Simulation summary

r²SCAN predicts that the (011) face of BaV8O21 [P-1, triclinic] has a surface energy of 0.28 J/m². r2SCAN+rVV10 gives orthorhombic zinc silicon nitride [Pna21, orthorhombic] a theoretical band gap of 3.90 eV.